With DFT-PBEsol, we obtain for MgS2 in R-3m (remark: doubtful: it includes the strain energy of another functional's geometry) a formation energy from the elements of -0.88 eV/atom.
With r2SCAN+D3(BJ), we obtain for an ultrathin sheet of β-gallium(II) sulfide (1 layer) (remark: doubtful: it includes the strain energy of another functional's geometry) a formation energy from the elements of -0.79 eV/atom.
With TPSS, we obtain for SnSiGe2O8 in P-1 (remark: doubtful: it includes the strain energy of another functional's geometry) a formation energy from the elements of -1.92 eV/atom.
With MACE-MPA-0 (machine-learned potential), we obtain for a sheet of SnSb2Te4 in R-3m (1 layer) (remark: doubtful: it includes the strain energy of another functional's geometry) a formation energy from the elements of -0.20 eV/atom.
Calculations on an ultrathin sheet of Ga3TeSe2 with DFT-PBE yield a formation energy from the elements of -0.50 eV/atom.
With r2SCAN+D3(BJ), we obtain for an ultrathin sheet of Bi2Te2Se in R-3m (1 layer) (remark: doubtful: it includes the strain energy of another functional's geometry) a formation energy from the elements of -0.28 eV/atom.
Calculations on LiIr3 in Imm2 with optB88-vdW (remark: doubtful: it includes the strain energy of another functional's geometry) yield a formation energy from the elements of -0.17 eV/atom.
Calculations on Ti2SiGe in P-6m2 with PET-OMat-S (machine-learned potential) yield a formation energy from the elements of -0.40 eV/atom.